DFT results

According to HSE06, RuRhInSn [#216] has a formation energy of -0.40 eV per atom.

According to r2SCAN, K2Li2PbO4 [C2/m] has a formation energy of -1.61 eV per atom.

According to GW (G0W0 from PBEsol), CsCaAs [P4/nmm] has a calculated band gap of 2.30 eV.

According to r²SCAN+rVV10, Sr2K2NiO2Se2 [I4/mmm] has a density of states within about 0.2 eV of the Fermi level of 0.098 states/eV per atom, a spin polarisation near the Fermi level of -55.17 % and a largest spin moment on one atom of 1.630 μB.

According to PBEsol, HfTa2N [P4/nmm] (remark: without LO-TO splitting) has a highest zone-center phonon of 578 cm⁻¹.

At the SevenNet-0 (machine-learned potential) level, LaNb2Ru3 [#123] ((100) in-plane biaxial strain of +2.4%) shows a lowest optical phonon at the zone centre (negative if imaginary) of 35.01 cm⁻¹.

According to PBEsol, YSc4AlN6 [#47] has a volume of 11.3 Å³ per atom.

According to MS0, InGaSc2N4 [R3m] has a calculated band gap of 1.37 eV.

According to GFN1-xTB (tight binding), ordered Sn0.125Ge0.75Si0.125 [#156] (at 1.5 GPa) has a volume of 24.4 Å³ per atom.

According to mBJ, CsAuO2 [#12] has a calculated smallest direct gap of 2.212 eV.

According to evGW0@r²SCAN, Sr3Ga2O6 [#139] has a calculated band gap of 3.14 eV.

At the r²SCAN0 level, Mg2Zn3O5 [I-4m2] (at 6 GPa) shows a calculated smallest direct gap of 4.291 eV. Experimentally, Zn0.6Mg0.4O (alloy, wurtzite, P63mc) has an optical gap of 4.35 eV (film, 298 K, direct-gap plot, excitonic edge, barrier layer, optical transmittance).